Ta2N in P-31m, -1.2% uniaxial strain along [1-100]
functional: DFT-r2SCAN
unit cell dimension a: 5.247 Å
unit cell dimension c: 4.952 Å
ρ: 15.74 g/cm^3
average nearest-neighbor distance ⟨d<sub>NN</sub>⟩: 2.141 Å
shortest Ta nearest-neighbour distance: 2.132 Å
first-shell Ta bond distance (max.): 2.166 Å
lab value: unstrained Ta2N (hexagonal L'3, P63/mmc): density = 15.86 g/cm³ (X-ray density); unstrained Ta2N (trigonal, P-31m): a = 5.255, c = 4.919 Å

Al<sub>3</sub>Pd<sub>4</sub>La in R-3m
functional: DFT-r2SCAN
unit cell dimension a: 4.287 Å
unit cell dimension c: 26.68 Å
ρ: 7.575 g/cm^3
average nearest-neighbor distance ⟨d<sub>NN</sub>⟩: 2.620 Å

NbMoSi in Pnma, at 10 GPa
functional: DFT-r2SCAN
unit cell dimension a: 6.724 Å
unit-cell parameter b: 3.329 Å
unit cell dimension c: 7.969 Å
ρ: 8.079 g/cm^3
average nearest-neighbor distance ⟨d<sub>NN</sub>⟩: 2.491 Å
shortest Mo nearest-neighbour distance: 2.442 Å

Co<sub>6</sub>Rh in C2/m
functional: DFT-PBEsol
unit cell dimension a: 10.73 Å
unit-cell parameter b: 2.516 Å
unit cell dimension c: 6.097 Å
ρ: 9.886 g/cm^3
average nearest-neighbor distance ⟨d<sub>NN</sub>⟩: 2.433 Å
conventional unit-cell parameter β: 111.3 deg

Ni<sub>2</sub>PtCoSi<sub>5</sub> in Imm2
functional: DFT-PBEsol
unit cell dimension a: 3.781 Å
unit-cell parameter b: 3.791 Å
unit cell dimension c: 16.62 Å
ρ: 7.136 g/cm^3
average nearest-neighbor distance ⟨d<sub>NN</sub>⟩: 2.295 Å

Sn<sub>2</sub>CuAu<sub>7</sub>Ag in Cm, uniaxial strain ∥ [100]: -0.75%
functional: DFT-r2SCAN
unit cell dimension a: 14.53 Å
unit-cell parameter b: 4.386 Å
unit cell dimension c: 6.468 Å
ρ: 14.41 g/cm^3
average nearest-neighbor distance ⟨d<sub>NN</sub>⟩: 2.730 Å
shortest Ag nearest-neighbour distance: 2.799 Å

ordered In<sub>0.625</sub>Ga<sub>0.375</sub>Se<sub>0.875</sub>S<sub>0.125</sub> in P3m1, (0001) plane strained biaxially by +1.6%
functional: HSE06+D3
unit cell dimension a: 3.960 Å
unit cell dimension c: 33.47 Å
ρ: 4.998 g/cm^3
average nearest-neighbor distance ⟨d<sub>NN</sub>⟩: 2.572 Å
shortest Se nearest-neighbour distance: 2.519 Å
first-shell Se bond distance (max.): 2.624 Å

Zr<sub>2</sub>AuAg<sub>3</sub>K<sub>4</sub>S<sub>8</sub> in C2
functional: DFT-PBEsol
unit cell dimension a: 11.82 Å
unit-cell parameter b: 11.88 Å
unit cell dimension c: 7.118 Å
ρ: 4.070 g/cm^3
average nearest-neighbor distance ⟨d<sub>NN</sub>⟩: 2.659 Å
conventional unit-cell parameter β: 114.4 deg

D019 Co<sub>3</sub>W in P6<sub>3</sub>/mmc, (0001) plane strained biaxially by -1.2%
functional: DFT-PBEsol
unit cell dimension a: 4.986 Å
unit cell dimension c: 4.073 Å
ρ: 13.66 g/cm^3
average nearest-neighbor distance ⟨d<sub>NN</sub>⟩: 2.438 Å
shortest Co nearest-neighbour distance: 2.420 Å
first-shell Co bond distance (max.): 2.566 Å
lab value: unstrained Co3W (Ni3Sn type (D0_19), P63/mmc): a = 5.13, c = 4.13 Å (X-ray diffraction)

Ga<sub>2</sub>Mg<sub>2</sub>S<sub>5</sub> in P-3m1, (0001) plane strained biaxially by -2%
functional: HSE06+D3
unit cell dimension a: 3.613 Å
unit cell dimension c: 15.47 Å
ρ: 3.307 g/cm^3
average nearest-neighbor distance ⟨d<sub>NN</sub>⟩: 2.322 Å
shortest Mg nearest-neighbour distance: 2.490 Å
first-shell Mg bond distance (max.): 2.577 Å

In<sub>7</sub>PAs<sub>4</sub>Sb<sub>2</sub> in R3m, (10-10) plane strained biaxially by +1.5%
functional: DFT-r2SCAN
unit cell dimension a: 4.369 Å
unit cell dimension c: 76.52 Å
ρ: 5.357 g/cm^3
average nearest-neighbor distance ⟨d<sub>NN</sub>⟩: 2.678 Å
shortest In nearest-neighbour distance: 2.588 Å
first-shell In bond distance (max.): 2.870 Å

Hf4Fe3Ir in P4/mmm
functional: DFT-PBEsol
unit cell dimension a: 3.137 Å
unit cell dimension c: 12.59 Å
ρ: 14.39 g/cm^3
average nearest-neighbor distance ⟨d<sub>NN</sub>⟩: 2.698 Å